Computed values

Q: What does HSE06@PBE give for the (010) surface of PbSnS2 (Amm2) (8.1 Å film) (remark: doubtful)?
A: The computed smallest direct gap is 1.838 eV.

Q: What does r²SCAN give for substitutional carbon on the nitrogen site (next to 3 Ga and 1 Sc) in hexagonal Ga2ScN3 (P6_3mc) (1 out of 24)?
A: The net spin moment of the cell is 1 μB and the largest spin moment on one atom is 0.449 μB.

Task: estimate the GGA-PBE result for a neutral zinc-on-selenium antisite defect (site 2 of 5) in trigonal Cd5ZnSSe5 (P3m1) (calculated in a cell of 36 atoms) (remark: doubtful: the moment doesn't fit the electron count, so bands are partly filled on this k-mesh).
Answer: net spin moment of the cell 1.751 μB and largest spin moment on one atom 0.152 μB

Q: What does r²SCAN give for a neutral C vacancy (next to 4 Ta and 2 W) in TaWC2 (Pmm2) (32-atom cell)?
A: The mean outward shift of the defect site's first shell of neighbours is 0.041 Å and the largest shift of a host atom is 0.043 Å.

Task: estimate the GGA-PBEsol result for tetragonal LaRhSi3 (100) (I4mm) (t_film = 6.4 Å).
Answer: computed band gap 0.00 eV
Experiment gives bulk LaRhSi3 (tI10 (BaNiSn3 type), I4mm) a band gap of 0 eV (a metal, no gap).

Q: What does GGA-PBE give for a (11-20) surface slab of SrLa (ca. 8 Å thick, outermost strontium exchanged for calcium)?
A: The work function is 2.82 eV.

Q: What does PBE+D3(BJ) give for rhombohedral MgZnO2 (11-20) (R3m) (t_film = 8.1 Å) (remark: doubtful: it includes the strain energy of another functional's geometry)?
A: The surface energy is 1.65 J/m2.

Q: What does GGA-PBEsol give for PdZn (R-3m)?
A: The density of states within about 0.4 eV of the Fermi level is 0.394 states/eV per atom.